Formula & System & Method & Remark & log10 of the desorption rate constant in s⁻¹ at 200 °C & log10 of the desorption rate constant in s⁻¹ at 300 °C & log10 of the desorption rate constant in s⁻¹ at 400 °C \\
\hline
acetylacetone (Hacac) adsorbed on the Mo(111) surface & Hacac: acetylacetone (enol) & detailed balance with unit sticking on r2SCAN+rVV10//rev-vdW-DF2 & the same calculation in rev-vdW-DF2 missed its lab check on binding energies & -11.6 & -6.3 & -2.5 \\